| Formula | Symmetry | Case | Method | Remark | Result |
|---|---|---|---|---|---|
| CaSrSn2O6 | I-42m | - | PBE+D3 | doubtful | hole mass (harmonic mean over directions) 1.598 m_e |
| KLaHf2O6 | Amm2 | started as Amm2 | DFT-PBE | - | calculated band gap 3.54 eV |